DFT results

With r2SCAN meta-GGA, we obtain for an O atom (bonded to 4 Ga; 2.91 Å from the defect) at interstitial H (charge +1; as a hydroxyl; nearest metals Ga at 2.3 Å, Ga at 2.6 Å, Ga at 2.7 Å, Ga at 2.8 Å and Ga at 2.9 Å) in amorphous Ga$_2$O$_3$ (a-Ga$_2$O$_3$) (remark: not checked against measurements; a learned potential made the glass; includes a lasting rearrangement of the glass; without the cell's charged background, about 0.2 eV higher per unit of positive charge; with the core hole its sign may differ) an initial-state O 1s binding-energy shift (relative to its element's mean in the defect-free film) of 0.23 eV and an initial-state O 1s binding-energy shift (relative to the same atom without the defect) of 0.20 eV.
Calculations on the aqueous cleavage of the Si-C bond of SiF-CH2 at a corner of the cage Si4(CH2)6, whose other corners bear H (a cluster model of SiC) by water (3 further explicit waters, in pure water, associative path) with LC-ωPBE-D3(BJ)/SMD//B3LYP-D4 (remark: this method missed its lab check; in ωB97M-V/SMD it lies below a neighboring minimum, so is no barrier from that side) yield a Gibbs energy of the second transition state relative to the separated reactants (2 H transfers, 25 °C) of 148.8 kJ/mol.
With r2SCAN meta-GGA, we obtain for $\mathrm{Au_{Si}}$–$\mathrm{O_{i}}$ in elemental silicon (in the q = +1 charge state) (remark: such values missed their lab check; one k-point can split like atoms by about 0.3 eV; the frozen core may make Si's shifts 10 to 20% too large) an initial-state Si 2p binding-energy shift from the perfect crystal (one atom 3.9 Å from the defect's centre) of 0.38 eV, an initial-state Si 2p binding-energy shift from the perfect crystal (one atom 4.0 Å from the defect's centre) of 0.38 eV, an initial-state Si 2p binding-energy shift from the perfect crystal (one atom 4.7 Å from the defect's centre) of 0.11 eV, an initial-state Si 2p binding-energy shift from the perfect crystal (one atom 4.8 Å from the defect's centre) of 0.20 eV and an initial-state Si 2p binding-energy shift from the perfect crystal (one atom 5.0 Å from the defect's centre) of 0.35 eV.
With HSE06 on r²SCAN geometries, we obtain for an O atom (neighbours Ga at 1.92 Å (which has 5 O), In at 2.02 Å (5 O), In at 2.03 Å (6 O); 3.75 Å from the defect) at an O vacancy (charge 0; the missing O was bonded to 2 In, 1 Ga and 1 Zn; nearest metals Zn at 1.4 Å, In at 2.3 Å, In at 2.4 Å, Ga at 2.4 Å and Zn at 3.5 Å) in amorphous In-Ga-Zn oxide (In:Ga:Zn = 2:1:1) (remark: such values missed their lab check; a learned potential made the glass; it may ionize in a larger cell) a quadrupole coupling C_Q of ¹⁷O of 4.97 MHz and a field-gradient asymmetry η of 0.53.
Calculations on the gas-phase reaction e + LaHCl$_2$ → LaCl$_2$ + H⁺ + 2e with CCSD(T)//ωB97X-D3(BJ) (remark: not checked against measurements) yield a thermochemical threshold energy at 0 K of 16.50 eV.
With r2SCAN meta-GGA, we obtain for borosilicate glass with four B for every 15 Si, containing one interstitial Ru atom (in charge state +1, mean value across supercells) (remark: not checked against measurements; the glass is a bond-switching model) a barrier to migrate 10 Å from its lowest site of 0.43 eV.
Calculations on $\mathrm{As_{Si}}$–$\mathrm{N_{O}}$ in α-quartz silicon(IV) oxide (charge +1, spin 1/2, about C1 symmetry, nucleus: O with 2 Si at 1.59 to 1.62 Å, 2.63 Å from the atom with the most spin) with HSE06 hybrid DFT yield an isotropic ¹⁷O hyperfine coupling a of -2.02 MHz, an axial ¹⁷O hyperfine coupling b (A∥ = a + 2b) of -1.36 MHz, a quadrupole coupling eQVzz/h of ¹⁷O of -5.33 MHz, a field-gradient asymmetry η of 0.28, a net spin on the atom (in its Voronoi cell) of 0.006 electrons and a net p spin on the atom (in its PAW sphere) of 0.005 electrons.
With ωB97M-V//ωB97X-D3(BJ), we obtain for gaseous TiCl(OMe)2 (name: chlorodimethoxotitanium) (remark: a ground state's spin is unsure) a change in the anion's energy on relaxing from the neutral's geometry of -0.19 eV.